| Formula | Symmetry | System | Method | Remark | Result |
|---|---|---|---|---|---|
| anatase-type TiO2 containing 1 interstitial H and 1 Ti-site Y for every 16 formula units | - | lowest-energy ordering sampled, stress-free Pm structure | r²SCAN+rVV10 | not checked against measurements | mean Ti–X distance (X = bonded atom) 1.944 angstrom; effective coordination number (ECoN) of Ti 5.8; mean Y–X distance (X = bonded atom) 2.179 angstrom; effective coordination number (ECoN) of Y 5.9; mean H–X distance (X = bonded atom) 0.972 angstrom; effective coordination number (ECoN) of H 1 |
| Cl-terminated Si(110) | - | reaction P(SiH3)3(g) + Cl* → P(SiH3)2* + SiH3Cl(g) (exchange with a surface group; the two bonds swap partners) at a surface Si atom, 1.25 nm² simulation cell | r²SCAN+rVV10 | includes the strain of a crowded layer | zero-point vibrational energy (ZPVE) correction to the adsorption energy of the reactant before it reacts 0.00 eV; change in zero-point energy from the separated reactants to the separated products 0.04 eV |
| the reaction O2* → 2 O* on Al/Rh-terminated RhAl(110) | - | - | r²SCAN+rVV10//rev-vdW-DF2 | not checked against measurements | reaction energy with each species adsorbed separately -4.81 eV |
| TiN(111) with a full monolayer of O at the next-layer N lattice sites and 1/3 ML H bonded to O | - | reaction Mo(cht)(CO)3 → Mo(cht)(CO)2* + CO (Mo(cht)(CO)3 = tricarbonyl(cycloheptatriene)molybdenum), 0.93 nm² periodic slab model | optB88-vdW//r²SCAN+rVV10 | r2SCAN+rVV10 missed its lab check on barriers; a higher saddle may lie on the way | activation energy Ea referenced to the adsorbed state 1.59 eV; apparent barrier (transition state vs. separated reactants) 0.53 eV |
| LiAg2Al | Fm-3m | r2SCAN structure | r²SCAN + Boltzmann transport with a constant relaxation time | this method missed its lab check on Hall coefficients for a constant mean free path | ordinary low-field Hall coefficient RH at 295 K (negative for electrons) 0.456 ×10⁻¹⁰ m³/C |
| gas-phase dissociative electron attachment e⁻ + InMe2(NH2) → InMe(NH2)⁻ + CH3 | - | - | r²SCAN-D4//ωB97X-D3(BJ) | not checked against measurements; a structure keeps a stray imaginary mode | minimum energy thermochemically required for the reaction at 0 K 1.03 eV |
| Ge dangling bond with three Ge back-bonds in the near-interface region of Ge(001) covered by GeO2, model 2 | - | 0.0 Å on the germanium side of interface no. 2 | HSE06 | one site in one model; shallow levels aren't counted | equilibrium charge state at EF = E_VBM of Ge 0.00 e; most stable charge state for a Fermi level at the Ge conduction-band edge -1 e |
| EI fragmentation SnH(NH2)3 + e⁻ → [NH2]⁺ + SnH(NH2)2 + 2e⁻ (gas phase) | - | - | r²SCAN-D4//ωB97X-D3(BJ) | not checked against measurements | minimum energy thermochemically required for the reaction at 0 K 13.93 eV |
| gaseous Ti(NEt2)2 | - | name: bis(diethylamido)titanium | ωB97X-D3(BJ) | - | Ti–N distance (center to ligand) 1.922 angstrom; angle between two Ti–N bonds 138 ° |
| H-terminated Si(001)-(2×1) | - | neutral N atom on Si's site, computational cell spanning 2.36 nm^2 | r²SCAN+rVV10 | includes a rearrangement of the surface; the dopant has lost some of that site's bonds | Hirshfeld charge of the N atom (in the second atomic layer) -0.33 e |
| α-cristobalite SiO2(101) slab with single (Q3) silanols at a coverage of 4.9 nm⁻² | - | In atom (in C5H14InO; bonded to 2 C and O, and to O of the surface) of reacted InMe2(OiPr) (turned into C5H14InO (with H from the slab, on O)), θ = 0.61 nm⁻² | HSE06 ΔSCF on r²SCAN+rVV10 geometries | its lab check passed, but had no case like this; its calibration, in a metal, may not carry over; other products may be lower | In 3d5/2 binding energy (referenced to the vacuum level of the adsorbate-free surface, calibrated to one measured line) 450.48 eV |
| amorphous ternary oxide containing gallium and zinc in a mole ratio of 1 to 5 | - | Zn atom (bonded to 3 O; 2.92 Å from the defect) at an O vacancy holding one H (charge +1; as H on metal; the missing O was bonded to 1 Ga and 2 Zn; nearest metals Ga at 1.9 Å, Zn at 2.0 Å, Zn at 2.6 Å, Zn at 2.8 Å and Zn at 2.9 Å) | r²SCAN | not checked against measurements; a learned potential made the glass; includes a lasting rearrangement of the glass; without the cell's charged background, about 0.2 eV higher per unit of positive charge; with the core hole its sign may differ | initial-state Zn 1s core-level binding energy shift relative to the Zn average in the defect-free film 1.34 eV; initial-state Zn 1s core-level shift (CLS) from the same atom's binding energy in the pristine structure 0.09 eV |
| unmodified copper (111) | - | ordered monolayer of the carboxylic acid C5H10O2 (R-COOH → RCOO* + ½ H2, R = butyl) | rev-vdW-DF2 | not checked against measurements; a small difference, which magnifies errors | differential reaction energy per molecule from 3.64 to 4.55 molecules/nm² (negative = favorable) -0.9 eV; differential reaction energy per molecule from 4.55 to 5.21 molecules/nm² (negative = favorable) -0.6 eV |
| dissociation of adsorbed CH3C(C)CH2 into adsorbed CH2CC and CH3 on the Al-terminated RuAl(100) surface | - | - | rev-vdW-DF2 | a stray imaginary mode, so a lower structure may lie near | r‡(C–C), breaking bond 2.09 angstrom; magnitude of the imaginary vibrational wavenumber at the saddle point, slab kept rigid 420 cm-1; net Bader charge of the adsorbate at the transition state -2.31 e; zero-point energy correction to the forward activation energy -0.09 eV |
| NiSi (101) surface | Pnma | outer planes as cut: Si/Si/Si/Si at depths of 0.0/0.6/1.4/2.0 Å, axes: 5.2 × 3.4 × 5.6 Å | rev-vdW-DF2 | not checked against measurements | surface energy γ (at mid-range chemical potentials) 2.39 J m-2; surface energy γ (Si-poor limit) 2.61 J m-2; surface energy γ (Si-rich limit) 2.16 J m-2 |
| an isolated pair of neutral F and Ca atoms | - | lowest electronic state found, relative to the separate atoms | scalar-relativistic ωB97M-V | not checked against measurements | interatomic potential energy U(r) at r = 0.9 Å 50.01 eV; interatomic potential energy U(r) at r = 1 Å 30.83 eV; interatomic potential energy U(r) at r = 1.1 Å 18.85 eV; interatomic potential energy U(r) at r = 1.2 Å 10.64 eV; interatomic potential energy U(r) at r = 1.3 Å 4.793 eV; interatomic potential energy U(r) at r = 1.4 Å 0.716 eV |
| Sb substituting for Si at the coincidence interface of B20 CoSi(001) with Ti-terminated TiN(111) | - | one solute atom per 1.15 nm², matched at 6:15 surface cells, rotated by 0°, TiN strained by 1.5% and -2.4% | RPBE | the same calculation in r2SCAN missed its lab check; an idealized interface, with no sites tried inside the TiN; the interface was relaxed in a higher electronic state; the conductor would break within itself first | change in ideal work of separation per segregant atom, Rice-Wang thermodynamic model, segregant on the TiN fracture surface (negative if embrittling) -1.06 eV |
| SiO2/4H-SiC (polar faces) | - | O atom (bonded to 1 C at 1.45 Å and 1 Si at 1.68 Å with an angle of 120°; 4.1 Å from the defect's centre; 0.5 Å into the amorphous SiO2 from the interface at the C face (000-1) of 4H-SiC) at an O vacancy (charge -1; spin moment 1 μB; 1.7 Å into the amorphous SiO2 from the interface at the C face (000-1) of 4H-SiC) in a stack | r²SCAN ΔSCF on HSE06 geometries | atoms' shifts narrowly missed their lab check; one small model of the interface; the mean of any spin-split line | XPS binding-energy shift of O 1s from the same atom's defect-free value -0.29 eV |
| gas-phase reaction SiH2(NMe2)2 → SiH3(NMe2) + MeN=CH2 | - | - | ωB97M-V//PBE0-D3(BJ) | not checked against measurements | molar enthalpy of reaction, Δ_rH_m, at 298 K 162.7 kJ/mol; Gibbs free energy of reaction at 298 K and 1 bar 111 kJ/mol; Gibbs free energy of reaction at 500 K and 1 bar 73 kJ/mol; Gibbs free energy of reaction at 700 K and 1 bar 36 kJ/mol |
| gas-phase dissociative ionization e⁻ + NbO(OMe)2 → NbO(OMe) + OCH3⁺ (rearranged) + 2 e⁻ | - | - | CCSD(T)//ωB97X-D3(BJ) | not checked against measurements; some of this molecule's thresholds have a large triples correction | minimum energy thermochemically required for the reaction at 0 K 12.18 eV |
| the gas-phase dissociation Mo(iPr)Cl5 → Mo(iPr)Cl4 + Cl | - | - | PBE0-D3(BJ)//ωB97X-D3(BJ) | not checked against measurements | bond strength (BDE, 0 K) 1.48 eV |
| Al(N(CH3)2)F* → Al(N(CH3)2)* + F* on Al-terminated Al3Ta(110) | - | - | harmonic transition-state theory on r²SCAN+rVV10//rev-vdW-DF2 | the same calculation in rev-vdW-DF2 missed its lab check on barriers | log10 kf(200 °C) in s⁻¹ 1.7; log10 kf(300 °C) in s⁻¹ 3.5; log10 kf(400 °C) in s⁻¹ 4.8; common logarithm of the rate constant of the back reaction in s⁻¹ per site, at 300 °C and unit coverages 12.0 |
| trisilylamine adsorbed on hydroxylated anatase TiO2(001), with 4.7 terminal OH per nm² | - | undissociated, 0.78 molecules/nm² | r²SCAN+rVV10 | the real surface's reconstruction is left out | surface preparation energy (distortion to the adsorption geometry) 1.40 eV; adsorbate deformation energy 2.49 eV; interaction term of the adsorption energy, with adsorbate and surface in their deformed geometries -4.64 eV; nonlocal vdW term of the adsorption energy -0.59 eV |
| Al on In's site with added H near the interface of amorphous HfO2 on amorphous In2O3 | - | 0.3 Å into the amorphous In2O3 from interface 1 | HSE06 | one site in one model; not checked against measurements | energy released on binding a free H atom, with the Fermi level at the valence-band maximum of amorphous In2O3 5.44 eV; energy released on binding a free H atom, with the Fermi level at mid-gap of amorphous In2O3 4.42 eV; energy gain on capture of a free H atom (positive if bound), Fermi level at the a-In2O3 conduction band minimum 3.40 eV |